Computed values

According to transition-state theory on HSE06-D3(BJ)//r²SCAN+rVV10, the reaction O-H* + Ru(EtCp)2 → O-Ru(EtCp)* + EtCpH (Ru(EtCp)2 = bis(ethylcyclopentadienyl)ruthenium) at a full inhibitor layer of butyl(dimethylamino)dimethylsilane (bound by SiMe2(nBu)(NMe2) + H* → SiC6H15* + C2H7N; 0.7 per nm²) on SiOCH model surface of methylated a-SiO$_2$ (2.8 Si-CH$_3$/nm², 1.4 OH/nm²) (1.45 nm² cell, gas at 10 Pa) (remark: not checked against measurements; one patch of a glass that a learned potential made; the slab may have a lower form; with estimated vibrations) has a Arrhenius activation energy of the reaction from the adsorbed state (250 °C) of 2.79 eV, a log10 of the rate constant of the reaction from the adsorbed state in s⁻¹ (250 °C) of -13.6, a log10 of the reverse rate constant in s⁻¹ (250 °C) of 7.5, a Arrhenius activation energy of desorption of the gaseous product (250 °C) of 1.33 eV, a log10 of the rate constant of desorption of the gaseous product in s⁻¹ (250 °C) of 6.4 and a log10 of the reaction probability per collision (250 °C) of -26.6.